When Ge on Si's site next to S on O's site in α-quartz SiO2 in P3221 (charge +1, spin 1/2, about C1 symmetry, nucleus: Ge with 3 O at 1.70 to 1.72 Å and 1 S at 2.25 Å, part of the defect, 2.25 Å from the atom with the most spin) is calculated with DD-PBE0 on HSE06 geometries (remark: the isotropic part lacks core polarization), the ⁷³Ge isotropic HF parameter a is 10.8 MHz and the uniaxial part (A∥ − A_iso)/2 of the Ge-73 hyperfine tensor is 0.58 MHz.
When Ti dissolved in PtAl2 in Fm-3m (chemical potentials bounded by the elemental phases or spontaneous vacancy formation, competing compounds not considered) is calculated with RPBE on r²SCAN geometries (remark: the same calculation in r2SCAN missed its lab check), the equilibrium activation energy for diffusion by the Al vacancy mechanism, relative to its most stable site (Pt-rich limit) is 1.75 eV and the activation energy for Al-vacancy-mediated diffusion at equilibrium under Al-rich conditions, referenced to the most stable site is 3.07 eV.
We ran DD-r²SCAN on a defect pair of B at a substitutional site and S at a substitutional site in Si (most stable geometry for each charge state) and found that its V_rel (q = +1, E_F = VBM) is -11.3 Å3, its relaxation volume for q = +1, E_F at the CBM is -14.0 Å3, its gradient of formation energy against tensile biaxial strain, (001) plane, charge +1, p-type limit (E_F at VBM) is 88 meV/%, its rate of change of the formation energy with uniaxial-stress tensile strain along [110], q = +1, Fermi energy at the valence band edge, lowest value over orientations is 1 meV/% and its maximum strain derivative of the defect formation energy over orientations, uniaxial tension along [110], charge state +1, Fermi level at the VBM is 81 meV/%.
We ran B3LYP-D4/C-PCM on the cleavage of the Ge–Ge bond in Ge(GeH3)(OH)2-GeH3 (Ge cluster model) by HF in aqueous solution (6 additional explicit water molecules, 1 M etchant, associative mechanism) (remark: this method missed its lab check; ωB97M-V's barriers for Ge and SiGe are far above those from measured etch rates) and found that its Gibbs free energy rise ΔG (25 °C, between the two barrier-defining points of ωB97M-V) is 135.8 kJ mol⁻¹.